1. gas-phase SnFCl2 fragmenting into SnFCl and atomic chlorine: B2GP-PLYP-D3(BJ)//ωB97X-D3(BJ) (remark: not checked against measurements) bond dissociation energy D_0 1.61 eV
2. Si nitride Si-N scission by HF (SiF3-NH2 cluster, aqueous phase), 3 extra explicit H2O, [etchant] = 1 M, associative alternative to the lowest pathway found: ωB97M-V/SMD//B3LYP-D4 (remark: this method missed its lab check; a structure keeps a stray imaginary mode; ωB97M-V's Si-N barriers are far below those from measured etch rates) overall free-energy barrier ΔG‡ (25 °C, largest climb from the reactants or any earlier minimum) 73.0 kJ/mol
3. In2NiY (Cmcm), r2SCAN-relaxed structure, a < c < b: PBEsol ρ₀λ product along a (constant mean free path approximation) 14.4 ×10⁻¹⁶ Ω m², ρ₀λ product along b (constant mean free path approximation) 21.7 ×10⁻¹⁶ Ω m², ρ₀λ product along c (constant mean free path approximation) 24.4 ×10⁻¹⁶ Ω m², resistivity times electron mean free path (same λ for all states, from the directional mean of the conductivity) 19.2 ×10⁻¹⁶ Ω m²
4. the reaction BH* → B* + H* on Ru(10-15): rev-vdW-DF2 (remark: this method missed its lab check) E_a from the adsorbed reactant 0.17 eV
5. polar o-HfO2 co-doped on the cation sublattice with La (6.25%) and Mo (3.12%), fully relaxed, single Hf29La2MoO64 SQS: LDA (remark: not checked against measurements) tr(ε_∞)/3 5.32
6. beta-Ga2O3 (C2/m) containing 3.2×10²¹ lanthanum atoms per cubic centimeter in place of 8.33% of its gallium atoms, ordered neutral dopants, site CN = 6 (O neighbors), undoped-host lattice (r2SCAN), w/o SOC: TASK on r2SCAN geometries (remark: not checked against measurements) VBM shift upon doping, with host-core alignment -0.063 eV, spectral weight P_Km(k) of the valence band edge state 71 %, VBM weight on La 1.0 %, change in CBM energy due to doping, with the host atom cores as reference 0.290 eV, remaining spectral weight at the bottom of the conduction band 82 %, proportion of the CBM wavefunction residing on La 1.1 %
7. gaseous HfFCl, name: chlorofluorohafnium: ωB97X-D3(BJ) zero-point vibrational energy (ZPVE) 0.068 eV
8. one Cl atom replacing one O atom in amorphous In-Ga-Zn oxide (In:Ga:Zn atomic ratio 2:2:1), host O site with Ga/In/Zn/In neighbours originally at 1.93/2.09/2.15/2.15 Å, E_F at CB minimum, w.r.t. ½Cl2 and ½O2: HSE06 (remark: a learned potential made the glass; not checked against measurements; one site in one model) formation energy in charge state +1 2.62 eV
9. interstitial O in amorphous InGaZnO4 (cooled at 270 K/ps), at a site where it rests at charge 0 as a peroxide ion, with O bonded to Zn at 2.02 Å, Ga at 2.06 Å, and O bonded to Ga at 1.98 Å, Zn at 2.03 Å: HSE06 (remark: a learned potential made the glass; not checked against measurements, and a related check on crystals missed; a single hole may be bound too weakly; one site in one model; includes a lasting rearrangement of the glass) transition level ε(0/−) measured down from the CBM 1.09 eV, transition level ε(−/2−) measured down from the CBM 1.34 eV, transition level ε(0/−) measured from the VBM 1.55 eV, transition level ε(−/2−) measured from the VBM 1.29 eV
10. gaseous IrF2(NH2), name: amidodifluoroiridium: binary-encounter-Bethe (BEB) theory on Hartree-Fock orbitals with an ωB97M-V threshold (remark: not checked against measurements; Hartree-Fock's electronic state may differ from DFT's) total electron impact ionisation cross-section at 70 eV 9.17 Å², total electron impact ionisation cross-section at 100 eV 9.44 Å², total electron impact ionisation cross-section at 200 eV 8.20 Å², total electron impact ionisation cross-section at 500 eV 5.21 Å², total electron impact ionisation cross-section at 1000 eV 3.26 Å²
11. Ti–Cr pair (neutral atoms, isolated), zero of energy at infinitely separated atoms, lowest electronic state obtained: scalar-relativistic Hartree-Fock (remark: not checked against measurements) two-body interaction energy at 1.8 Å separation 4.380 eV
12. gas-phase dissociative ionization e⁻ + InMe2(NMe3) → InMe(NMe3)⁺ + CH3 + 2 e⁻: r2SCAN-D4//ωB97X-D3(BJ) (remark: not checked against measurements) reaction threshold energy from thermochemistry at 0 K 7.49 eV
13. an O vacancy with added S near the interface of amorphous Al2O3 on amorphous InGa3Zn2O8, 0.7 Å into the amorphous Al2O3 from interface 1: HSE06 (remark: one site in one model; not checked against measurements) S binding energy at fixed charge state q = 0 (free-atom reference, positive = bound) 5.26 eV
14. MgO, nitrogen substituting for oxygen (N_O), defect charge -1, concentration 1e20 cm⁻³, carrier-phonon scattering not included: r2SCAN + T-matrix and Boltzmann transport (remark: this method missed its lab check on dopants that give free carriers; the defect's scattering is probably a little low) reduction in lattice thermal conductivity at 300 K 4.9 %, thermal resistivity increment ΔW (300 K) 0.96 m K/kW
15. gas-phase dissociative ionization e⁻ + RuMe(CO)2 → Ru(CO)2⁺ + CH3 + 2 e⁻: B2GP-PLYP-D3(BJ)//ωB97X-D3(BJ) (remark: not checked against measurements) reaction threshold energy from thermochemistry at 0 K 9.79 eV
16. CoSi2 (Fm-3m), cubic fluorite, shear plane (001), shear direction [110], all other σ_ij = 0: r2SCAN (remark: the structure may change to another form before the highest stress; past the first instability in r2SCAN) interatomic distance of the most elongated Co-Si neighbor pair at 14.9% applied shear strain 2.374 angstrom, interatomic distance of the most elongated Co-Si neighbor pair at 15.8% applied shear strain 2.380 angstrom, interatomic distance of the most elongated Co-Si neighbor pair at 17.5% applied shear strain 2.394 angstrom, interatomic distance of the most elongated Co-Si neighbor pair at 21% applied shear strain 2.428 angstrom, interatomic distance of the most elongated Co-Si neighbor pair at 24.5% applied shear strain 2.464 angstrom, interatomic distance of the most elongated Co-Si neighbor pair at 28% applied shear strain 2.503 angstrom
17. gas-phase reaction GeCl3(NHEt) → GeHCl3 + HN=CHMe: transition-state theory on ωB97M-V//PBE0-D3(BJ) (remark: not checked against measurements) log10 of the high-pressure-limit unimolecular rate constant k∞ in s⁻¹ at 200 °C -18.5, log10 of the high-pressure-limit unimolecular rate constant k∞ in s⁻¹ at 300 °C -13.0, log10 of the high-pressure-limit unimolecular rate constant k∞ in s⁻¹ at 400 °C -9.1
18. monoclinic As2Se3, tin substituting for arsenic (Sn_As), 3-fold Se-coordinated 4e site, d_avg = 2.42 Å, growth conditions minimizing the formation energy, μ_Sn = -0.87 eV and μ_As = 0 eV with the elemental references set to zero: r2SCAN+rVV10 with HSE06 band edges (remark: not checked against measurements) formation energy E_f of the defect with charge +1 for a Fermi level at the top of the valence band 0.33 eV, formation energy E_f of the defect with charge 0 for a Fermi level at the top of the valence band 0.95 eV, formation energy E_f of the defect with charge -1 for a Fermi level at the top of the valence band 1.77 eV, defect formation energy E^f for a mid-gap Fermi level 0.77 eV
19. monoclinic ZrO2, native zirconium interstitial (Zr_i), charge +1, spin 1/2, about C1 symmetry, nucleus: Zr with 7 O at 2.13 to 2.44 Å and 2 Zr at 2.57 to 2.76 Å, part of the defect and with the most spin: r2SCAN on HSE06 geometries (remark: not checked against measurements) quadrupole interaction constant eQV_zz/h for zirconium-91 -51.2 MHz
20. gaseous AlCl2Br, name: bromodichloroaluminium: PBE0-D3(BJ)//ωB97X-D3(BJ) first vertical ionization energy 10.97 eV, first adiabatic ionization energy 10.71 eV
21. AlLaGe (I41md), r2SCAN-optimized geometry: PBEsol mean Fermi velocity v_F 4.20 ×10⁵ m/s
22. H/GaN(000-1), reaction H* + H* → H2(g) (recombinative desorption) at two neighbouring top atoms (N-H and N-H), θ(H) = 3/4, in-plane cell area 1.05 nm²: r2SCAN+rVV10 (remark: an unconfirmed saddle) zero-point correction to the activation barrier -0.36 eV
23. amorphous Si3N4 film surface with NH2 and NH site densities of 4.3 and 4.3 nm⁻², respectively, RuO4 adsorbed on a full inhibitor layer of 2,2,6,6-tetramethyl-3,5-heptanedione (enol) (bound by Hthd + NH2* → C11H19O2* + NH3; 1.7 per nm²), less one molecule per cell,, 1.16 nm² slab cell, gas phase at 10 Pa: transition-state theory on r2SCAN+rVV10 (remark: not checked against measurements; one patch of a glass that a learned potential made; the reference layer relaxed to a lower form; the slab has a lower form; with estimated vibrations) log10(θ) at adsorption-desorption equilibrium for the intact molecule, 250 °C, reactions ignored -4.7
24. cluster of 4 Cu atoms on the bare monoclinic HfO2(-111) surface, minimum-energy configuration found, non-reacted with the surface: PBEsol (remark: the same calculation in r2SCAN+rVV10 missed its lab check) E_b = [n E_adatom/slab − E_cluster/slab − (n − 1) E_slab]/n 1.18 eV, ΔE for detaching one adatom to infinite separation on the surface 1.81 eV, E_form per atom (vs. bulk metal) 1.43 eV, mean adsorption energy per atom relative to free atoms (positive = exothermic) 2.64 eV, E_2 + E_2 − E_N (adsorbed clusters, N the total number of atoms) 0.87 eV